Computed values

RPBE//rev-vdW-DF2 run on MoI4 adsorbed on the silicon-terminated (112) face of tetragonal MoSi2 already covered with 8.1 chlorine atoms per square nanometer, slab area 1.24 × 10⁻¹⁴ cm² per cell (remark: the same calculation in rev-vdW-DF2 missed its lab check on clean surfaces; the surface itself rearranges; it may split as it lands; an adsorbed state may be short-lived; the layer has a lower arrangement that the search missed; may include a further rebuilding of the surface; it binds differently on the clean surface) finished: change in adsorption energy relative to the clean surface (positive = weaker binding) = 1.94 eV
transition-state theory on HSE06-D3(BJ)//r2SCAN+rVV10 run on Ge(100)-(2×1) fully covered by SH–Ge–Ge–H dimers, all oriented the same way within the row, etch step (*Ge)2(*GeH)Ge(SH) + HF(g) → (*Ge)2(*GeH)GeF + H2S(g) (HF replacing SH), at the Ge coordinated before reaction to one S (2.27 Å) and three Ge (2.45, 2.46, 2.51 Å), the 2.27 Å bond breaking, 1.28 nm² cell (remark: r2SCAN+rVV10 missed its lab check on barriers) finished: log10 of the forward rate per vacant site (s⁻¹) from the gas at a reactant partial pressure of 1 Torr and 25 °C = -11.8, log10 of the forward rate per vacant site (s⁻¹) from the gas at a reactant partial pressure of 1 Torr and 250 °C = -5.5, log10 of the forward rate per vacant site (s⁻¹) from the gas at a reactant partial pressure of 1 Torr and 600 °C = -2.1, log10 of the forward rate constant (s⁻¹) at 25 °C, starting from the adsorbed reactant = -8.8, log10 of the forward rate constant (s⁻¹) at 250 °C, starting from the adsorbed reactant = 0.3, log10 of the forward rate constant (s⁻¹) at 600 °C, starting from the adsorbed reactant = 5.2
r2SCAN+rVV10 run on polar o-phase HfO2 (Pca2_1) doped with Ca on 3.12% of cation sites, with 1.56% of the O sites vacant for charge compensation and a further 3.12% vacant uncompensated, fully relaxed, one Hf31CaO61 SQS, uniform shift-across (SA) switching path through Pbcm, O passing through the cation planes (remark: not checked against measurements) finished: ferroelectric switching barrier = 161.0 meV per formula unit, relative energy of the reversed state (initial state = 0, dopants not redistributed) = 14.3 meV per formula unit, Ps = ΔP/2 along the c axis = 66.5 μC cm⁻²
r²SCAN run on HfB2 in P6/mmm, structure type AlB2, tensile axis ∥ [0001], other σij = 0 finished: length of the most stretched Hf–B bond at 12.5% tensile strain = 2.647 Å, length of the most stretched Hf–B bond at 15% tensile strain = 2.676 Å, length of the most stretched Hf–B bond at 17.5% tensile strain = 2.706 Å, length of the most stretched Hf–B bond at 20% tensile strain = 2.737 Å, length of the most stretched Hf–B bond at 22.5% tensile strain = 2.768 Å, length of the most stretched Hf–B bond at 25% tensile strain = 2.800 Å
r²SCAN run on an O vacancy with added 2 H near the interface of amorphous La2O3 on amorphous SiO2, 6.0 Å into the amorphous SiO2 from interface 1 (remark: one site in one model; the passivant doesn't stay bonded at the defect; includes a wider rearrangement of the stack; an unsure charge correction; not checked against measurements) finished: total detachment energy of 2 H to free atoms, Fermi level at the valence band edge of amorphous La2O3 = 6.36 eV
RPBE run on N diffusion along the coincidence interface of Ru(0001) with N-terminated wurtzite AlN(000-1), 4:3 coincidence cell, rotation angle 30°, AlN strained by 0.5% and 0.5% (remark: the same calculation in r2SCAN missed its lab check; an idealized interface) finished: Em of interstitial N along [2-1-10] = 1.08 eV, Em of interstitial N along [01-10] = 1.08 eV
HISS run on HfZrO4 in Pc, Au_Hf center, total spin moment of 1 μB in the -2 charge state and 0 μB in the -3 charge state (remark: it has rearranged away from the named sites; such values missed their lab check) finished: photon energy of vertical emission on electron capture at charge -2, if radiative = 0.92 eV, Franck-Condon photoionization energy for electron release from charge -3 = 4.37 eV
HSE run on bixbyite In2O3, Mo_In–Ga_In complex, lowest-energy structure taken separately for each charge (remark: its two charges lie on unlike sites or axes; not checked against measurements) finished: transition level ε(+/2+) measured from the VBM = 2.45 eV, pressure coefficient of ε(+2/+1) − EV = -11 meV/GPa, pressure dependence of the (+2/+1) level depth below EC, d(EC − ET)/dP = 48 meV/GPa
HISS run on O vacancy near the interface of HfO2/SiO2 on Si(001) (model 2), 2.4 Å inside a-SiO2, from interface 3, the second interface of SiO2 with HfO2, at a 2-fold Si-coordinated site (remark: one site in one model; shallow levels aren't counted) finished: q for all EF within the Si band gap = 0.00 e
r2SCAN with HSE06 band edges run on GaAl3P4 in P-43m, Na_Al center, ordered alloy, at the chemical-potential limit that minimizes the defect formation energy, μ_Na = -0.71 eV and μ_Al = -1.18 eV referenced to the elements (remark: the defect may not keep this charge in a larger cell; not checked against measurements) finished: formation energy E_f of the defect with charge +2 for a Fermi level at the top of the valence band = 3.56 eV
HSE run on rutile TiO2 in P42/mnm, H_i–Ga_Ti complex, charge -1, spin 1/2, about C1 symmetry, nucleus: O with 3 Ti at 1.89 to 2.04 Å, 2.04 Å from the atom with the most spin finished: ¹⁷O A_iso = 5.50 MHz, axial component of the ¹⁷O hyperfine tensor, (A∥ − A_iso)/2 = -2.40 MHz, ¹⁷O NQCC = 1.34 MHz, asymmetry of the EFG tensor = 0.84, atomic spin population (Voronoi partitioning) = 0.015 electrons, integrated s spin density inside the atomic PAW sphere = -0.001 electrons
optB88-vdW//rev-vdW-DF2 run on the reaction Al(N(CH3)2)3* + Ti(CH3)Cl3* → Al(N(CH3)2)3Cl* + Ti(CH3)Cl2* on Al-terminated Al3Ti(110) (remark: this method puts whole depositions too far uphill) finished: surface reaction energy ΔE, each adsorbate in its own cell = 0.45 eV
r²SCAN run on interstitial O near the polar-face SiO2/4H-SiC interfaces, model 3, 5.6 Å into the 4H-SiC from interface 1, the Si face, (0001), of 4H-SiC against SiO2, bonded to 1 C + 2 Si at charge +2, bonded to 4 Si at charge -2, Fermi level at the VBM of 4H-SiC, against O2 molecules (remark: one site in one model; a charge may be bound only by the small cell; not checked against measurements) finished: formation energy, charge state -1 = 4.01 eV
PBEsol ΔSCF on HSE06 geometries run on slab of GaN with Si3N4-covered polar faces, N atom (bonded to 1 Si at 1.94 Å and 3 Ga at 1.98 to 2.12 Å; 1.9 Å from the defect's centre; 0.6 Å into the GaN from the interface at the N face (000-1) of GaN) at a Si dangling bond (backed by three N) (charge +1; 0.6 Å into the amorphous Si3N4 from the interface at the N face (000-1) of GaN) in a stack (remark: atoms' shifts narrowly missed their lab check; one small model of the interface) finished: N 1s chemical shift relative to the same atom in the absence of the defect = 1.66 eV, contribution of initial-state effects to the nitrogen 1s XPS shift compared with the same atom without the defect = 1.78 eV, screening part of the defect-induced N 1s core-level shift (same atom, with vs. without the defect) = -0.12 eV
rev-vdW-DF2 run on GaS in P63/mmc, β-GaS-type phase, tensile loading in the [0001] direction, all other stresses zero (remark: not checked against measurements) finished: critical engineering strain εc at peak tensile stress = 8.6 %
HSE06 + one-dimensional multiphonon theory run on monoclinic HfO2, Sn_Hf–C_O complex, O site in a shell of 3 Hf, mean radius 2.08 Å, charge states +3 and +2 with net moments of 1 μB and 0 μB respectively (remark: it has rearranged away from the named sites; one charge is never the lowest (negative U); other routes probably dominate; such values missed their lab check badly, and real capture can be far faster) finished: direct non-radiative multiphonon capture cross-section for electrons at 300 K, defect initially in charge state +3 = 3.3e-22 cm², direct non-radiative multiphonon capture cross-section for electrons at 150 K, defect initially in charge state +3 = 1.9e-23 cm², direct non-radiative multiphonon capture cross-section for electrons at 450 K, defect initially in charge state +3 = 6.4e-21 cm², Cn (300 K, direct multiphonon capture, defect charge q = +3 before capture) = 3.1e-15 cm³/s, local Arrhenius activation energy of the electron-capture cross-section σn at about 300 K, trap charge +3 before capture = 0.17 eV